Q: What does r2SCAN+rVV10 give for the etch step CH2F2(g) → CH2F (on 1 Hf and 1 O) + F (on 2 Hf), with the surface's Hf-O parted (CH2F2 breaking its C-F bond) on clean (001) facet of m-HfO2 (1.06 nm² supercell) (remark: the surface is metastable, as it has a lower form)?
A: The Bader charge of the reacting Hf atom at the transition state is 2.72 e, the Bader charge of the reacting O atom at the transition state is -1.28 e, the Bader charge of the reacting C atom at the transition state is 0.83 e and the Bader charge of the reacting F atom at the transition state is -0.74 e.